Simulation summary

Within DFT-r2SCAN, the V_C-V_C associate in 4H-silicon carbide (on the quasi-cubic site of C and the quasi-cubic site of C, net spin 1 μB at charge +1 and 0 μB at charge 0) (remark: such energies were too low in their lab check) is found to have a vertical emission energy for recombination of a conduction band electron with the defect in charge state +1 of 0.82 eV, a Franck-Condon photoionization energy for electron release from charge 0 of 1.75 eV, a vertical PL energy, valence band hole captured by the defect at q = 0 of 0.86 eV and a vertical photoionization energy for hole emission from charge state +1 of 1.79 eV.

Within DD-r2SCAN, a vanadium-on-hafnium substitution in monoclinic hafnium oxide (P21/c, #14) (net spin 2 μB at charge -1 and 3 μB at charge -2) (remark: the host also self-traps holes; such values missed their lab check) is found to have a vertical PL energy, valence band hole captured by the defect at q = -2 of 3.83 eV and a vertical photoionization energy for hole emission from charge state -1 of 6.13 eV.

Within DFT-HSE06, Rh on Zr's site in monoclinic ZrO2 (P21/c) (net spin 1 μB at charge -2 and 0 μB at charge -3) (remark: one charge is never the lowest (negative U); such energies were too low in their lab check) is found to have a vertical emission energy for recombination of a conduction band electron with the defect in charge state -2 of 0.42 eV and a Franck-Condon photoionization energy for electron release from charge -3 of 2.21 eV.

Within DFT-HSE06, a V_O center in A-type lanthanum oxide (on the O site with 4 La neighbours at a mean 2.39 Å, net spin 0 μB at charge +2 and 1 μB at charge +1, in a metastable form at charge +1) (remark: the host also self-traps holes; such energies were too low in their lab check) is found to have a vertical PL energy, valence band hole captured by the defect at q = +1 of 2.72 eV and a vertical photoionization energy for hole emission from charge state +2 of 4.92 eV.

A Te_O center in beta-gallium oxide (C2/m, #12) (on the O site with 3 Ga neighbours at a mean 1.91 Å, net spin 1 μB at charge +1 and 0 μB at charge 0) was studied in DFT-r2SCAN (remark: one charge is never the lowest (negative U); the host also self-traps holes; such energies were too low in their lab check), where its vertical PL energy, valence band hole captured by the defect at q = 0 equals 0.50 eV and its vertical photoionization energy for hole emission from charge state +1 equals 2.36 eV.

Ni on In's site in bixbyite In2O3 (Ia-3) (on the In site with 6 O neighbours at a mean 2.18 Å, net spin 0 μB at charge +1 and 1 μB at charge 0) was studied in DFT-HSE06 (remark: a lower electronic state was found; such energies were too low in their lab check), where its vertical emission energy for recombination of a conduction band electron with the defect in charge state +1 equals 0.48 eV and its Franck-Condon photoionization energy for electron release from charge 0 equals 2.60 eV.

A Fe_Si center in diamond cubic silicon (Fd-3m, #227) (net spin 4 μB at charge 0 and 5 μB at charge -1) was studied in DFT-r2SCAN (remark: the spin is unsure; such energies were too low in their lab check), where its vertical emission energy for recombination of a conduction band electron with the defect in charge state 0 equals 0.35 eV, its Franck-Condon photoionization energy for electron release from charge -1 equals 0.47 eV, its vertical PL energy, valence band hole captured by the defect at q = -1 equals 0.30 eV and its vertical photoionization energy for hole emission from charge state 0 equals 0.42 eV.

Within DFT-r2SCAN, a Sr_Ga center in hexagonal gallium nitride (net spin 1 μB at charge 0 and 0 μB at charge -1) (remark: such energies were too low in their lab check) is found to have a vertical emission energy for recombination of a conduction band electron with the defect in charge state 0 of 1.54 eV, a Franck-Condon photoionization energy for electron release from charge -1 of 2.27 eV, a vertical PL energy, valence band hole captured by the defect at q = -1 of 0.09 eV and a vertical photoionization energy for hole emission from charge state 0 of 0.82 eV.

A Cu_Hf center in monoclinic HZO (Pc, #7) (net spin 4 μB at charge +1 and 3 μB at charge 0) was studied in DD-r2SCAN (remark: one charge is never the lowest (negative U); the same atoms are lower as another defect; the spin is unsure; such values missed their lab check), where its vertical emission energy for recombination of a conduction band electron with the defect in charge state +1 equals 4.40 eV.

Interstitial H next to interstitial O in alpha-quartz SiO2 (P3221) (net spin 0 μB at charge +1 and 1 μB at charge 0, in a metastable form at charge 0) was studied in DFT-r2SCAN (remark: a lower electronic state was found; such energies were too low in their lab check), where its vertical emission energy for recombination of a conduction band electron with the defect in charge state +1 equals 0.66 eV and its vertical photoionization energy for hole emission from charge state +1 equals 5.95 eV.

Within HISS, a Mn_Si center in zinc-blende SiGe (an ordered alloy, net spin 3 μB at charge 0 and 4 μB at charge -1) (remark: may be a broken-symmetry spin state; such values missed their lab check) is found to have a vertical emission energy for recombination of a conduction band electron with the defect in charge state 0 of 0.76 eV, a Franck-Condon photoionization energy for electron release from charge -1 of 0.98 eV, a vertical PL energy, valence band hole captured by the defect at q = -1 of 0.37 eV and a vertical photoionization energy for hole emission from charge state 0 of 0.59 eV.

A Ge_N center in β-silicon nitride (on the N site with 3 Si neighbours at a mean 1.74 Å, net spin 1 μB at charge 0 and 0 μB at charge -1, in a metastable form at charge 0) was studied in HISS (remark: one charge is never the lowest (negative U); it has rearranged away from the named sites; such values missed their lab check), where its vertical emission energy for recombination of a conduction band electron with the defect in charge state 0 equals 2.13 eV, its Franck-Condon photoionization energy for electron release from charge -1 equals 4.68 eV, its vertical PL energy, valence band hole captured by the defect at q = -1 equals 1.95 eV and its vertical photoionization energy for hole emission from charge state 0 equals 4.50 eV.

Within HISS, Br on O's site in α-Al2O3 (R-3c) (net spin 1 μB at charge +2 and 0 μB at charge +1, in a metastable form at charge +1) (remark: one charge is never the lowest (negative U); such values missed their lab check) is found to have a vertical emission energy for recombination of a conduction band electron with the defect in charge state +2 of 6.37 eV, a Franck-Condon photoionization energy for electron release from charge +1 of 9.30 eV, a vertical PL energy, valence band hole captured by the defect at q = +1 of 0.15 eV and a vertical photoionization energy for hole emission from charge state +2 of 3.08 eV.

A Be_C center in diamond (carbon) (net spin 1 μB at charge -1 and 0 μB at charge -2) was studied in HISS (remark: such values missed their lab check), where its vertical emission energy for recombination of a conduction band electron with the defect in charge state -1 equals 3.01 eV, its Franck-Condon photoionization energy for electron release from charge -2 equals 3.84 eV, its vertical PL energy, valence band hole captured by the defect at q = -2 equals 2.18 eV and its vertical photoionization energy for hole emission from charge state -1 equals 3.01 eV.

A Si_N center in w-aluminum nitride (net spin 2 μB at charge +3 and 3 μB at charge +2) was studied in DD-r2SCAN (remark: one charge is never the lowest (negative U); the spin is unsure; such values missed their lab check), where its vertical emission energy for recombination of a conduction band electron with the defect in charge state +3 equals 2.43 eV, its Franck-Condon photoionization energy for electron release from charge +2 equals 6.41 eV, its vertical PL energy, valence band hole captured by the defect at q = +2 equals 0.24 eV and its vertical photoionization energy for hole emission from charge state +3 equals 4.22 eV.

Mn on Zn's site in wurtzite ZnO (P63mc) (net spin 4 μB at charge +1 and 5 μB at charge 0) was studied in DD-r2SCAN (remark: such values missed their lab check), where its vertical emission energy for recombination of a conduction band electron with the defect in charge state +1 equals 0.71 eV, its Franck-Condon photoionization energy for electron release from charge 0 equals 3.08 eV, its vertical PL energy, valence band hole captured by the defect at q = 0 equals 0.27 eV and its vertical photoionization energy for hole emission from charge state +1 equals 2.64 eV.